compound & case & method & remark & result \\
\hline
bare Mo(110) & isopropanol adsorbed, 1.12 nm² cell & r2SCAN+rVV10 & - & change in surface dipole moment per simulation cell upon adsorption (positive when its positive end faces outward) 0.63 e Å; adsorption-induced change in work function, ΔW -1.03 eV; ZPVE contribution to the adsorption energy 0.02 eV; adsorption entropy ΔS$_{ads}$ at 250 °C and 1 bar, harmonic approximation -164 J/(mol K) \\
β-Si3N4(0001) with 6.0 OH and 6.0 NH per nm² & tetraisopropoxohafnium adsorbed, 1.50 nm² cell & r2SCAN+rVV10 & the slab has a lower form & change in surface dipole moment per simulation cell upon adsorption (positive when its positive end faces outward) 0.83 e Å; ZPVE contribution to the adsorption energy 0.06 eV; adsorption entropy ΔS$_{ads}$ at 250 °C and 1 bar, harmonic approximation -264 J/(mol K) \\
model native oxide of Cu: Cu$_2$O(100), bridging OH coverage 5.6 per nm² & butylphosphonic acid adsorbed, 1.43 nm² of surface per supercell & r2SCAN+rVV10 & - & change in surface dipole moment per simulation cell upon adsorption (positive when its positive end faces outward) 0.17 e Å; ZPVE contribution to the adsorption energy 0.08 eV; adsorption entropy ΔS$_{ads}$ at 250 °C and 1 bar, harmonic approximation -241 J/(mol K) \\
clean tungsten (110) surface & H2O adsorbed on a full inhibitor layer of hexanethiol (bound by HexSH → C6H13S* + ½ H2; 6.1 per nm²), 1.48 nm² of surface per supercell & r2SCAN+rVV10 & includes a rearrangement of the surface; the reference surface relaxed to a lower form & change in surface dipole moment per simulation cell upon adsorption (positive when its positive end faces outward) -0.13 e Å; adsorption-induced change in work function, ΔW 0.15 eV; ZPVE contribution to the adsorption energy 0.09 eV; adsorption entropy ΔS$_{ads}$ at 250 °C and 1 bar, harmonic approximation -146 J/(mol K) \\
methylated amorphous SiO2 (a model of SiOCH), with 2.8 Si-CH3 and 1.4 OH per nm², carrying the product of O-H* + RuCpEt(CO)2 → O-RuEt(CO)2* + CpH & H2 adsorbed, 1.45 nm² of surface per supercell & r2SCAN+rVV10 & one patch of a glass that a learned potential made; the adsorbed molecule has a nearly broken bond; the slab may have a lower form & change in surface dipole moment per simulation cell upon adsorption (positive when its positive end faces outward) 0.26 e Å; ZPVE contribution to the adsorption energy 0.12 eV; adsorption entropy ΔS$_{ads}$ at 250 °C and 1 bar, harmonic approximation -128 J/(mol K) \\
TiN(111) with a full monolayer of O at the next-layer N lattice sites and 1/3 ML H bonded to O & tetrakis(dimethylamido)molybdenum adsorbed, 0.93 nm² of surface per supercell & r2SCAN+rVV10 & a lower, reacted state exists & change in surface dipole moment per simulation cell upon adsorption (positive when its positive end faces outward) 0.51 e Å; adsorption-induced change in work function, ΔW -1.01 eV; ZPVE contribution to the adsorption energy 0.02 eV; adsorption entropy ΔS$_{ads}$ at 250 °C and 1 bar, harmonic approximation -193 J/(mol K) \\
Mo native oxide, modeled as a-MoO$_3$ with 4.1 OH/nm² & acetylacetone (enol) adsorbed, 1.46 nm² of surface per supercell & r2SCAN+rVV10 & a structure isn't fully relaxed; one patch of a glass that a learned potential made & change in surface dipole moment per simulation cell upon adsorption (positive when its positive end faces outward) 0.68 e Å; ZPVE contribution to the adsorption energy 0.08 eV; adsorption entropy ΔS$_{ads}$ at 250 °C and 1 bar, harmonic approximation -197 J/(mol K) \\
Si(100)-(2×1), with one H on each dimer atom & dimethylbis(methylcyclopentadienyl)hafnium adsorbed, 1.18 nm² cell & r2SCAN+rVV10 & crowded by its periodic images & change in surface dipole moment per simulation cell upon adsorption (positive when its positive end faces outward) 0.29 e Å; ZPVE contribution to the adsorption energy 0.00 eV; adsorption entropy ΔS$_{ads}$ at 250 °C and 1 bar, harmonic approximation -184 J/(mol K) \\
clean copper (111) surface & octylphosphonic acid adsorbed, 1.48 nm² of surface per supercell & r2SCAN+rVV10 & crowded by its periodic images & change in surface dipole moment per simulation cell upon adsorption (positive when its positive end faces outward) 0.63 e Å; adsorption-induced change in work function, ΔW -0.77 eV; ZPVE contribution to the adsorption energy -0.03 eV; adsorption entropy ΔS$_{ads}$ at 250 °C and 1 bar, harmonic approximation -232 J/(mol K) \\
a-WO$_3$ with 4.1 OH/nm² (W native oxide model) & tricarbonyl(2,3-dimethylbutadiene)ruthenium adsorbed, 1.46 nm² of surface per supercell & r2SCAN+rVV10 & one patch of a glass that a learned potential made & change in surface dipole moment per simulation cell upon adsorption (positive when its positive end faces outward) 0.37 e Å; ZPVE contribution to the adsorption energy 0.02 eV; adsorption entropy ΔS$_{ads}$ at 250 °C and 1 bar, harmonic approximation -198 J/(mol K) \\
amorphous Al2O3 with 7.2 OH per nm² & tetrakis(ethylmethylamido)hafnium adsorbed, 2.22 nm² cell & r2SCAN+rVV10 & includes a surface proton's move; one patch of a glass that a learned potential made; the slab has a lower form & change in surface dipole moment per simulation cell upon adsorption (positive when its positive end faces outward) 1.03 e Å; ZPVE contribution to the adsorption energy 0.16 eV; adsorption entropy ΔS$_{ads}$ at 250 °C and 1 bar, harmonic approximation -278 J/(mol K) \\
clean ruthenium (0001) surface & trimethylaluminium adsorbed, 1.01 nm² of surface per supercell & r2SCAN+rVV10 & - & change in surface dipole moment per simulation cell upon adsorption (positive when its positive end faces outward) 0.57 e Å; adsorption-induced change in work function, ΔW -1.05 eV; ZPVE contribution to the adsorption energy 0.01 eV; adsorption entropy ΔS$_{ads}$ at 250 °C and 1 bar, harmonic approximation -210 J/(mol K) \\
a-HfO$_2$ (6.7 OH/nm²) & SnCl4 adsorbed, 1.19 nm² of surface per supercell & r2SCAN+rVV10 & one patch of a glass that a learned potential made & change in surface dipole moment per simulation cell upon adsorption (positive when its positive end faces outward) -0.91 e Å; ZPVE contribution to the adsorption energy 0.06 eV; adsorption entropy ΔS$_{ads}$ at 250 °C and 1 bar, harmonic approximation -191 J/(mol K) \\
amorphous Ta2O5 with 4.7 OH per nm² & (benzene)(1,3-cyclohexadiene)ruthenium adsorbed, 1.27 nm² cell & r2SCAN+rVV10 & one patch of a glass that a learned potential made; the slab has a lower form & change in surface dipole moment per simulation cell upon adsorption (positive when its positive end faces outward) 0.03 e Å; ZPVE contribution to the adsorption energy 0.05 eV; adsorption entropy ΔS$_{ads}$ at 250 °C and 1 bar, harmonic approximation -195 J/(mol K) \\
hydroxylated monoclinic ZrO$_2$($\bar{1}$11) with 4.5 bridging OH nm⁻² & tetrakis(dimethylamido)hafnium adsorbed, 1.33 nm² of surface per supercell & r2SCAN+rVV10 & includes a rearrangement of the surface & change in surface dipole moment per simulation cell upon adsorption (positive when its positive end faces outward) 0.21 e Å; ZPVE contribution to the adsorption energy 0.21 eV; adsorption entropy ΔS$_{ads}$ at 250 °C and 1 bar, harmonic approximation -333 J/(mol K) \\
amorphous Si2N2O with 1.7 NH2, 3.4 OH and 3.4 NH per nm² & butanethiol adsorbed, 1.18 nm² cell & r2SCAN+rVV10 & one patch of a glass that a learned potential made; the slab has a lower form & change in surface dipole moment per simulation cell upon adsorption (positive when its positive end faces outward) 0.10 e Å; ZPVE contribution to the adsorption energy 0.03 eV; adsorption entropy ΔS$_{ads}$ at 250 °C and 1 bar, harmonic approximation -170 J/(mol K) \\
wurtzite-type CoO(0001) surface with a bridging OH coverage of 5.7 nm⁻² (model of the native oxide of Co) & tricarbonyl(2,3-dimethylbutadiene)ruthenium adsorbed, 1.40 nm² of surface per supercell & r2SCAN+rVV10 & - & change in surface dipole moment per simulation cell upon adsorption (positive when its positive end faces outward) 0.07 e Å; ZPVE contribution to the adsorption energy 0.01 eV; adsorption entropy ΔS$_{ads}$ at 250 °C and 1 bar, harmonic approximation -189 J/(mol K) \\